Calculated properties

| formula | space group | method | result |
|---|---|---|---|
| tetragonal Cr4Ni15Ga | No. 123 | r2SCAN | plasma frequency 2.91 eV; rms Fermi velocity 1.88 ×10⁵ m/s; resistivity times mean free path 13.5 ×10⁻¹⁶ Ω m²; lowest plasma frequency 2.04 eV; highest plasma frequency 3.27 eV; resistivity times mean free path along best axis 10.8 ×10⁻¹⁶ Ω m² |
| orthorhombic Mg2Au3Zn5 | No. 36 | r2SCAN | plasma frequency 5.53 eV; rms Fermi velocity 9.18 ×10⁵ m/s; resistivity times mean free path 15.5 ×10⁻¹⁶ Ω m²; lowest plasma frequency 4.38 eV; highest plasma frequency 6.46 eV; resistivity times mean free path along best axis 11.6 ×10⁻¹⁶ Ω m² |
| monoclinic Ca5Zn4 | No. 12 | r2SCAN | plasma frequency 3.85 eV; rms Fermi velocity 4.53 ×10⁵ m/s; resistivity times mean free path 16.3 ×10⁻¹⁶ Ω m²; lowest plasma frequency 2.36 eV; highest plasma frequency 4.51 eV; resistivity times mean free path along best axis 12.4 ×10⁻¹⁶ Ω m² |
| Li3MnSb4O12 | P1 | r²SCAN+U | plasma frequency 2.25 eV; rms Fermi velocity 5.58 ×10⁵ m/s; resistivity times mean free path 55.5 ×10⁻¹⁶ Ω m²; lowest plasma frequency 1.88 eV; highest plasma frequency 2.60 eV; resistivity times mean free path along best axis 44.2 ×10⁻¹⁶ Ω m² |
| orthorhombic Y2Al2Sn | No. 65 | r2SCAN | plasma frequency 3.93 eV; rms Fermi velocity 6.27 ×10⁵ m/s; resistivity times mean free path 21.4 ×10⁻¹⁶ Ω m²; lowest plasma frequency 2.90 eV; highest plasma frequency 4.49 eV; resistivity times mean free path along best axis 16.7 ×10⁻¹⁶ Ω m² |
| orthorhombic Co5Ni2Rh | No. 59 | r2SCAN | plasma frequency 4.81 eV; rms Fermi velocity 4.27 ×10⁵ m/s; resistivity times mean free path 11.7 ×10⁻¹⁶ Ω m²; lowest plasma frequency 4.67 eV; highest plasma frequency 4.89 eV; resistivity times mean free path along best axis 10.2 ×10⁻¹⁶ Ω m² |
| SrIn4Ge2 | Cmmm | r2SCAN | plasma frequency 5.44 eV; rms Fermi velocity 7.89 ×10⁵ m/s; resistivity times mean free path 14.0 ×10⁻¹⁶ Ω m²; lowest plasma frequency 4.93 eV; highest plasma frequency 6.28 eV; resistivity times mean free path along best axis 10.3 ×10⁻¹⁶ Ω m² |
| rhombohedral Y3HfFe8 | No. 160 | r2SCAN | plasma frequency 2.71 eV; rms Fermi velocity 2.56 ×10⁵ m/s; resistivity times mean free path 24.1 ×10⁻¹⁶ Ω m²; lowest plasma frequency 2.70 eV; highest plasma frequency 2.72 eV; resistivity times mean free path along best axis 23.9 ×10⁻¹⁶ Ω m² |
| tetragonal Y2CuAuAl6 | No. 99 | r2SCAN | plasma frequency 4.16 eV; rms Fermi velocity 7.06 ×10⁵ m/s; resistivity times mean free path 21.7 ×10⁻¹⁶ Ω m²; lowest plasma frequency 3.21 eV; highest plasma frequency 4.56 eV; resistivity times mean free path along best axis 18.9 ×10⁻¹⁶ Ω m² |
| cubic LaAuZn2 | No. 216 | r2SCAN | plasma frequency 4.24 eV; rms Fermi velocity 5.81 ×10⁵ m/s; resistivity times mean free path 16.9 ×10⁻¹⁶ Ω m² |
| orthorhombic Ag4ZnAl | No. 65 | r2SCAN | plasma frequency 8.16 eV; rms Fermi velocity 13.1 ×10⁵ m/s; resistivity times mean free path 9.90 ×10⁻¹⁶ Ω m²; lowest plasma frequency 7.37 eV; highest plasma frequency 8.58 eV; resistivity times mean free path along best axis 9.10 ×10⁻¹⁶ Ω m² |
| TaNb4Ir5 | P4/mmm | r2SCAN | plasma frequency 7.32 eV; rms Fermi velocity 6.63 ×10⁵ m/s; resistivity times mean free path 6.45 ×10⁻¹⁶ Ω m²; lowest plasma frequency 6.81 eV; highest plasma frequency 7.57 eV; resistivity times mean free path along best axis 5.84 ×10⁻¹⁶ Ω m² |